Q: What does HSE06 give for K<sub>2</sub>Ag<sub>4</sub>S<sub>3</sub> [C2/m]?
A: The calculated band-gap energy is 0.89 eV.

Q: What does r2SCAN0 give for Bi<sub>11</sub>CrF<sub>36</sub> [C2]?
A: The E<sub>form</sub> is -2.62 eV per atom.